Computed values

Formula	Space group	Case	Method	C–P nearest-neighbour bond length for charge +1 [Å]	Distance of the C atom from the lattice site, charge +1 [Å]	C–P nearest-neighbour bond length for charge -1 [Å]	Distance of the C atom from the lattice site, charge -1 [Å]
Ga3AlP4	P-43m	C on Al's site, an ordered alloy	HSE06	1.98	0.02	1.83	0.78